Computed values

We ran r²SCAN on a C4 Nb1 Ta2 Ti1(110) slab [P4/mmm, no. 123] (d_slab = 8.8 Å) and found that its electronic density of states near the Fermi level (within about 0.2 eV) is 0.268 states/eV per atom.
We ran HSE on a neutral antimony-on-arsenic antisite defect (site 1 of 4) in Al5 As4 Ga2 Sb3 [R3m, no. 160] (42 atoms per supercell, pure elements as reference) (remark: doubtful: it includes the strain energy of another functional's geometry) and found that its defect formation enthalpy ΔHf is 0.4 eV.